Simulation summary

Q: What does ωB97M-V without VV10//ωB97X-D3(BJ) give for gaseous TeF (name: tellurium monofluoride)?
A: The dipole moment μ is 2.07 D.

Q: What does scalar-relativistic CCSD(T) give for a single gas-phase pair of neutral Mn and As atoms (energies in the center-of-mass system, collision at zero impact parameter, lowest state found) (remark: not checked against measurements; less sure, as one determinant describes the pair poorly)?
A: The turning-point distance for a collision energy of 30 eV is 1.284 angstrom and the turning-point distance for a collision energy of 100 eV is 1.014 angstrom.

Q: What does ωB97M-V//ωB97X-D3(BJ) give for gaseous Si(NSi2H6) (name: (disilylamido)silicon) (remark: not checked against measurements)?
A: The IP_vert is 6.54 eV, the adiabatic IE is 6.14 eV, the electron affinity (vertical) is 0.47 eV, the EA_ad is 0.79 eV and the anion VDE is 1.06 eV.

Q: What does r2SCAN + T-matrix and Boltzmann transport give for P on Ga's site in alpha-Ga2O3 in R-3c (charge +2, no free-carrier scattering, 1e20 defects/cm³) (remark: this method missed its lab check on dopants that give free carriers; the defect's scattering is probably a little low)?
A: The average defect scattering rate of 1.5 THz phonons from the force-constant difference alone is 0.73 ns⁻¹, the average defect scattering rate of 2 THz phonons from the force-constant difference alone is 3.1 ns⁻¹, the average defect scattering rate of 3 THz phonons from the force-constant difference alone is 48 ns⁻¹, the average defect scattering rate of 4 THz phonons from the force-constant difference alone is 77 ns⁻¹, the average defect scattering rate of 6 THz phonons from the force-constant difference alone is 71 ns⁻¹ and the average defect scattering rate of 8 THz phonons from the force-constant difference alone is 97 ns⁻¹.

Task: estimate the ωB97X-D3(BJ) (ωB97X-V for some structures) result for the complex formed between Ru(C₆H₆) and Si(NH₂)₄ prior to their gas-phase reaction to RuH(NHSi(NH₂)₃)(C₆H₆) (triplet; second reactant: a molecular model of an amino group; surface modeled: silicon nitride).
Answer: entropy with respect to the infinitely separated reactants (298 K, 1 bar) -153.9 J/(mol K)

Task: estimate the r2SCAN+rVV10//rev-vdW-DF2 result for the dissociation of adsorbed CH₃C(O)NCH into adsorbed CH₃C(O)NC and H on Rh(111) (remark: the same calculation in rev-vdW-DF2 missed its lab check; the saddle has no imaginary mode on a rigid slab; the slab's lower magnetic state isn't used).
Answer: Ea from the adsorbed reactant 0.50 eV

Task: estimate the r2SCAN+rVV10 result for a slab model of the tetragonal ZrO₂ (100) surface (P42/nmc, free-standing, 7 cation layers) (indexing cell: 3.6 × 3.6 × 5.2 Å, adsorbates: none) (remark: not checked against measurements).
Answer: effective CN in cation plane 1, numbered from the surface inward and averaged over both faces 5.6, effective CN in cation plane 2, numbered from the surface inward and averaged over both faces 6.7, effective CN in cation plane 3, numbered from the surface inward and averaged over both faces 5.9 and effective CN in cation plane 4, numbered from the surface inward and averaged over both faces 7.2

Q: What does rev-vdW-DF2 give for a single Ru adatom on α-cristobalite SiO2(101) with 4.9 single silanols per nm² (adsorbed without reacting with the surface) (remark: the same calculation in r2SCAN+rVV10 missed its lab check; may include a change of the surface itself; rests on an intact structure that is metastable against reacting with the surface)?
A: The adsorption energy relative to the isolated gas-phase atom (positive = exothermic) is 0.87 eV.

Task: estimate the HSE result for a Hf atom (bonded to 6 O at 2.04 to 2.28 Å; 0.9 Å into the orthorhombic HfO2 from the interface) in a stack of interface model of orthorhombic HfO₂(100) on a-SiO₂ (remark: one small model of the interface).
Answer: ground-state IAO charge of Hf 1.65 e

Task: estimate the r2SCAN-D4//PBE0-D3(BJ) result for gaseous [V(SMe)4]2 (remark: a ground state's spin is unsure).
Answer: EBS − ET (broken-symmetry singlet vs triplet) 1.4 kJ/mol

Task: estimate the r2SCAN+rVV10 result for a C atom (bonded to H, 2 C and Zr; one of 10 alike) of gaseous bis(cyclopentadienyl)dimethylzirconium (ZrCp2Me2) (in the isolated-molecule limit).
Answer: carbon–hydrogen bond length 1.08 angstrom, C–C bond length 1.41 angstrom and carbon–zirconium bond length 2.55 angstrom

Task: estimate the LAK on r2SCAN geometries result for a Zn atom (bonded to 3 O and 1 H; to 4 O without the defect; 1.67 Å from the defect) at interstitial H (charge -1; as H on metal; nearest metals Zn at 1.6 Å, Zn at 1.7 Å, Ga at 3.1 Å, In at 3.3 Å and In at 3.3 Å) in amorphous In-Ga-Zn-O (In:Ga:Zn = 3:1:2) (remark: such values missed their lab check; a learned potential made the glass; usually not the lowest form at this charge).
Answer: ⁶⁷Zn NMR quadrupolar coupling parameter C_Q -17.5 MHz